Calculated properties

We ran PBEsol on r2SCAN geometries on a Mn-for-Zr substitution in zirconium boride (ZrB₂) (space group P6/mmm) (chemical-potential range limited by precipitation of the pure elements or by vacancies forming spontaneously, without other compounds as competing phases) (remark: not checked against measurements; may not be converged with the cell's size) and found that its solution energy (Zr-rich, Mn from bulk Mn) is 3.70 eV and its solution energy (B-rich, Mn from bulk Mn) is 0.46 eV.

We ran PBE0-D3(BJ) on r2SCAN+rVV10 geometries on one triplet O2 molecule in amorphous ZrO2 (at one cell's lowest site, centred 2.09 Å from the nearest atom of the undisturbed glass, closest contact O to O 2.39 Å) (remark: not checked against measurements; a learned potential made the glass; bonds of the glass change; the search can miss sites where the gas takes an electron or reacts) and found that its solution energy (from the free gas, negative if bound) is 1.07 eV.

When a Ta-for-Nb substitution in niobium trialuminide (NbAl₃) (space group I4/mmm) is calculated with r2SCAN meta-GGA (remark: not checked against measurements), the solution energy (against bulk Ta and bulk Nb) is 0.43 eV.

When a C interstitial defect in pentatitanium trisilicide (Ti₅Si₃) (space group P6₃/mcm) (most favorable C site, 6-fold coordinated by Ti, μ_C = μ(diamond)) is calculated with r2SCAN meta-GGA (remark: not checked against measurements), the solution energy (without zero-point energy) is -2.02 eV.

When a Pt-for-C substitution in vanadium aluminium carbide (V₂AlC) (space group P6₃/mmc) is calculated with r2SCAN meta-GGA (remark: not checked against measurements), the solution energy (against bulk Pt and diamond) is 5.50 eV.

When a Sn-for-Ti substitution in titanium(III) nitride (TiN) (space group Fm-3m) is calculated with r2SCAN meta-GGA (remark: not checked against measurements), the solution energy (against bulk Sn and bulk Ti) is 6.87 eV.

We ran r2SCAN meta-GGA on Sb on N's site in TiAlN2 (space group I41/amd) (an ordered alloy) (remark: not checked against measurements) and found that its solution energy (against bulk Sb and N2) is 12.89 eV.

When an Au-for-Nb substitution in niobium subnitride (Nb₂N) (space group P-31m) is calculated with optB86b-vdW on r2SCAN geometries (remark: not checked against measurements), the solution energy (against bulk Au and bulk Nb) is 3.19 eV.

We ran optB86b-vdW on r2SCAN geometries on an Ag-for-Au substitution in gold dialuminide (AuAl₂) (space group Fm-3m) (chemical-potential range limited by precipitation of the pure elements or by vacancies forming spontaneously, without other compounds as competing phases) (remark: not checked against measurements) and found that its solution energy (Au-rich, Ag from bulk Ag) is 1.29 eV and its solution energy (Al-rich, Ag from bulk Ag) is -0.03 eV.

We ran RPBE on r2SCAN geometries on a Ge interstitial defect in titanium disilicide (TiSi₂) (space group Cmcm) (remark: not checked against measurements; it pushes an atom of Si off its site) and found that its solution energy (against bulk Ge) is 4.51 eV.

When one H2 molecule in vitreous LaAlO₃ (guest in the most stable position of one cell, its centre 2.44 Å from the nearest atom of the empty glass, nearest guest–host pair H–O at 2.28 Å) is calculated with PBE0-D3(BJ) on r2SCAN+rVV10 geometries (remark: not checked against measurements; a learned potential made the glass; a structure isn't fully relaxed), the solution energy (from the free gas, negative if bound) is -0.08 eV.

When F trapped at a vacancy of Ti in TiB2 (space group P6/mmm) (F next to 1 B, including the vacancy's formation, F taken from HF with release of H2, removed Ti referred to the pure element) is calculated with r2SCAN meta-GGA (remark: not checked against measurements), the solution energy (without zero-point energy) is 8.68 eV and the solution energy (with zero-point energy) is 8.63 eV.

When a Ni-for-Ir substitution in IrAl (space group Pm-3m) is calculated with optB86b-vdW on r2SCAN geometries (remark: not checked against measurements; may not be converged with the cell's size), the solution energy (against bulk Ni and bulk Ir) is 0.52 eV.

We ran r2SCAN+rVV10 on rescaled r2SCAN geometries on I trapped at a vacancy of Al in RuAl (space group Pm-3m) (I next to 8 Ru and 6 Al, including the vacancy's formation, I taken from I2 gas, removed Al referred to the pure element) (remark: not checked against measurements) and found that its solution energy (without zero-point energy) is 3.17 eV and its solution energy (with zero-point energy from r2SCAN) is 3.20 eV.

We ran DD-PBE0 on r2SCAN geometries on germanium interstitial in amorphous ZrO₂ (defect charge +1, EF at mid-gap, mean over cells (lowest-energy site in each)) (remark: not checked against measurements; a learned potential made the glass; charge or spin leaves the guest in some cells) and found that its solution energy (against a free Ge atom) is -2.38 eV.

We ran r2SCAN meta-GGA on a Sn-for-Ir substitution in iridium(IV) oxide (IrO₂) (space group P4₂/mnm) (remark: not checked against measurements) and found that its solution energy (against bulk Sn and bulk Ir) is -2.22 eV.

When a Rh interstitial defect in ruthenium monosilicide (RuSi) (space group Pm-3m) is calculated with PBEsol on r2SCAN geometries (remark: not checked against measurements), the solution energy (against bulk Rh) is 6.93 eV.

When a vanadium-for-Si substitution in tungsten silicide (WSi₂) (space group I4/mmm) is calculated with optB86b-vdW on r2SCAN geometries (remark: not checked against measurements; may not be converged with the cell's size), the solution energy (against bulk V and bulk Si) is 1.79 eV.

When a Ge-for-Si substitution in nickel disilicide (NiSi₂) (space group Fm-3m) (chemical-potential range limited by precipitation of the pure elements or by vacancies forming spontaneously, without other compounds as competing phases) is calculated with PBEsol on r2SCAN geometries (remark: not checked against measurements), the solution energy (Ni-rich, Ge from bulk Ge) is -0.19 eV and the solution energy (Si-rich, Ge from bulk Ge) is 0.49 eV.

We ran r2SCAN meta-GGA on zinc interstitial in amorphous SnO₂ (defect charge +2, EF at mid-gap, mean over cells (lowest-energy site in each)) (remark: not checked against measurements; a learned potential made the glass) and found that its solution energy (against bulk Zn) is -3.78 eV and its solution energy (against a free Zn atom) is -5.25 eV.

We ran PBEsol on rescaled r2SCAN geometries on a Cl interstitial defect in hafnium(III) nitride (HfN) (space group Fm-3m) (minimum-energy Cl_N kick-out configuration, Cl adjacent to 4 N and 6 Hf, N host atoms displaced from lattice sites, Cl from Cl₂ gas) (remark: not checked against measurements; the small cell strains the interstitial, raising its energy) and found that its solution energy (without zero-point energy) is 7.48 eV and its solution energy (with zero-point energy from r2SCAN) is 7.53 eV.

When one triplet O2 molecule in vitreous Y₂Si₂O₇ (guest in the most stable position of one cell, its centre 2.44 Å from the nearest atom of the empty glass, nearest guest–host pair O–Y at 2.51 Å) is calculated with r2SCAN on r2SCAN+rVV10 geometries (remark: not checked against measurements; a learned potential made the glass; the search can miss sites where the gas takes an electron or reacts), the solution energy (from the free gas, negative if bound) is 0.51 eV.

We ran PBEsol on r2SCAN geometries on interstitial Ga in WN (space group Pm-3m) (remark: not checked against measurements) and found that its solution energy (against bulk Ga) is 1.30 eV.

We ran optB86b-vdW on r2SCAN geometries on a Ge-for-Si substitution in zirconium disilicide (ZrSi₂) (space group Cmcm) (most stable of the symmetry-inequivalent sites, chemical-potential limits from the pure elements or the onset of spontaneous vacancies, other compounds neglected) (remark: not checked against measurements) and found that its solution energy (Zr-rich, Ge from bulk Ge) is -0.94 eV and its solution energy (Si-rich, Ge from bulk Ge) is 0.06 eV.